BLYP gives Ba substituting for Sr in Sr2TiAlO6 (Fm-3m) (1 in 8) a density of states within about 0.4 eV of the Fermi level of 0.493 states/eV per atom. DFT-PBEsol predicts that Y2Fe3Si (P63/mmc) has a density of states within about 0.4 eV of the Fermi level of 0.875 states/eV per atom, a spin polarisation near the Fermi level of -20.58 %, a shear modulus (Hill average) of 65.28 GPa, a Young's modulus (Hill average) of 167.3 GPa, an elastic constant C11 of 237.3 GPa and an elastic constant C12 of 88.12 GPa. r²SCAN+rVV10 predicts that a sodium atom occupying a strontium lattice site in ordered Sr0.5Ca0.5Ga2 (F-43m, no. 216) (12.5% Na) (remark: doubtful: the k-mesh, or the interpolation on it, may be too coarse) has a density of states within about 0.4 eV of the Fermi level of 0.484 states/eV per atom. r²SCAN-L gives NbNiCuAl (F-43m, no. 216) a density of states within about 0.4 eV of the Fermi level of 0.557 states/eV per atom. DFT (LDA) gives BaPdIn (P213, no. 198) a density of states within about 0.4 eV of the Fermi level of 0.657 states/eV per atom. DFT-PBEsol gives a selenium atom occupying a sulfur lattice site (4-fold site) in RuCo8S8 (I4/mmm, no. 139) (1 in 16) a density of states within about 0.4 eV of the Fermi level of 0.567 states/eV per atom. DFT (LDA) gives Ca3Zn4 (Immm, no. 71) a density of states within about 0.4 eV of the Fermi level of 0.699 states/eV per atom. DFT-PBEsol gives a neutral Sb-on-Ir antisite in LaIrSbO (P4/nmm) (32-atom cell) a density of states within about 0.4 eV of the Fermi level of 0.303 states/eV per atom. DFT (r2SCAN) gives RhNi5In3Sn3 (Pmm2, no. 25) a density of states within about 0.4 eV of the Fermi level of 0.468 states/eV per atom. PBEsol+SOC gives Pt10NiPd (Cm, no. 8) (remark: doubtful) a density of states within about 0.4 eV of the Fermi level of 1.543 states/eV per atom, a largest spin moment on one atom of 0.680 μB and a largest orbital moment on one atom, in size of 0.026 μB. DFT (r2SCAN) predicts that Pd2Sn (P-62m, no. 189) has a density of states within about 0.4 eV of the Fermi level of 0.292 states/eV per atom. BLYP predicts that an aluminum atom occupying a tin lattice site in Pt2SnSi2 (P63/mmc, no. 194) (1 in 8) has a density of states within about 0.4 eV of the Fermi level of 0.305 states/eV per atom. hybrid DFT (HSE06) gives a calcium atom occupying a barium lattice site in trigonal barium disilicide (16.7% Ca) a density of states within about 0.4 eV of the Fermi level of 0.184 states/eV per atom. DFT-PBEsol gives MgHfPtZn (F-43m, no. 216) a density of states within about 0.4 eV of the Fermi level of 0.412 states/eV per atom. BEEF-vdW predicts that a nitrogen atom occupying an oxygen lattice site (next to 4 Cu) in Ag2Cu2O3 (Fddd, no. 70) (1 in 12) has a density of states within about 0.4 eV of the Fermi level of 0.312 states/eV per atom, a spin polarisation near the Fermi level of 5.64 %, a net spin moment of the cell of 2.593 μB and a largest spin moment on one atom of 0.360 μB. DFT (r2SCAN) gives La2SnGe2 (P4/mbm, no. 127) a density of states within about 0.4 eV of the Fermi level of 0.440 states/eV per atom. r²SCAN+D3(BJ)-ATM predicts that a neutral interstitial oxygen atom in HfIrRh2 (P4/mmm, no. 123) (32-atom cell) has a density of states within about 0.4 eV of the Fermi level of 0.706 states/eV per atom. DFT-PBEsol gives Zr2CuP (Amm2, no. 38) a density of states within about 0.4 eV of the Fermi level of 0.640 states/eV per atom. HSEsol gives ordered In1.5Ga0.5S2Te (Cm, no. 8) a density of states within about 0.4 eV of the Fermi level of 0.025 states/eV per atom. hybrid DFT (HSE06) gives Ti4Ru5Si (P4/mmm, no. 123) a density of states within about 0.4 eV of the Fermi level of 0.123 states/eV per atom. WC gives CsCl-type RuSi (Pm-3m) a density of states within about 0.4 eV of the Fermi level of 0.154 states/eV per atom. GAM gives Ta3MoN2 (P3m1) a density of states within about 0.4 eV of the Fermi level of 0.533 states/eV per atom. DFT (LDA) gives Y5Ir2 (C2/c, no. 15) a density of states within about 0.4 eV of the Fermi level of 1.004 states/eV per atom. optB88-vdW gives Sc12ZnIn3 (P4/mmm) a density of states within about 0.4 eV of the Fermi level of 1.442 states/eV per atom.